{"compound": "polar orthorhombic (Pca21) HfO2 with Al on 6.25% of the cation sites, Si on 3.12% of the cation sites and compensating vacancies on 1.56% of the O sites", "system": "stress-free, one quasi-random Hf29Al2SiO63 cell", "method": "DFT (LDA)", "remark": "not checked against measurements", "cell parameter a [Å]": 5.169, "b-axis lattice parameter [Å]": 4.935, "c-axis lattice constant [Å]": 4.978}